Computed values

Task: estimate the r2SCAN+rVV10 result for LaB2N3 [C2221, #20].
Answer: ΔHf -1.52 eV/atom

Task: estimate the r2SCAN result for VO(PO4) [P4/nmm].
Answer: ΔHf -2.42 eV/atom
As measured, VO(PO4) (phase not stated) has a formation enthalpy of -1658.5 kJ/mol (298 K).

Task: estimate the r2SCAN+rVV10 result for Tl2Zn3S4 [P-4m2, #115].
Answer: ΔHf -0.74 eV/atom

Q: What does r2SCAN give for Pd2Ga3 [P-3m1, #164]?
A: The ΔHf is -0.54 eV/atom.

Task: estimate the PBE result for CsNi4S4 [R-3m, #166].
Answer: ΔHf -0.54 eV/atom

Task: estimate the r2SCAN result for DyFe2Si2 [I4/mmm].
Answer: ΔHf -0.59 eV/atom

Q: What does r2SCAN give for Ni7Sb2As6 [P-3m1]?
A: The ΔHf is -0.25 eV/atom.

Task: estimate the r2SCAN result for SmTh2Al6 [P6/mmm, #191].
Answer: ΔHf -0.51 eV/atom